Computed values

## Pb₂CuIn₃S₇ in P1, NM calculation
r2SCAN meta-GGA results
volume: 22.3 A^3/atom

## BaCrO3 in P4/mmm
r2SCAN+rVV10 results
volume: 11.9 A^3/atom

## K₂ThV₂O₈ in R3̄m
DFT (PBEsol) results
volume: 14.8 A^3/atom

## Tl₃PO₄ in Imm2
r2SCAN+rVV10 results
volume: 17.7 A^3/atom

## NaTlSe₂ in R3̄m
r2SCAN meta-GGA results
volume: 25.4 A^3/atom

## Pd2CdGa in P4/mmm
r2SCAN meta-GGA results
volume: 15.7 A^3/atom

## ThCo₃B in R3̄m
r2SCAN meta-GGA results
volume: 13.1 A^3/atom

## Al₂UO₆ in P3̄1m
r2SCAN meta-GGA results
volume: 10.4 A^3/atom